Computed values

* monoclinic (P21/c) HfO2 with Al on 6.25% of the cation sites and compensating vacancies on 1.56% of the O sites, clamped to the polar phase's (111) plane at -2% biaxial strain, in its own lowest orientation, one quasi-random Hf30Al2O63 cell: r2SCAN+rVV10 (remark: the monoclinic phase is strongly distorted) mean Bader net atomic charge on aluminum 2.59 e, mean Bader net atomic charge on hafnium 2.72 e, mean Bader net atomic charge on oxygen -1.38 e
* La-doped layered hexagonal Al₀.₇₅Sc₀.₂₅N (16.7% of cation sites, layers held flat), film constrained in plane to the (0001) net of the wurtzite phase, equibiaxial strain +1%, alloy modeled by one Al₂₈Sc₁₂La₈N₄₈ SQS: r2SCAN+rVV10 mean Bader net atomic charge on aluminum 2.48 e, mean Bader net atomic charge on lanthanum 1.77 e, mean Bader net atomic charge on scandium 1.86 e, mean Bader net atomic charge on nitrogen -2.21 e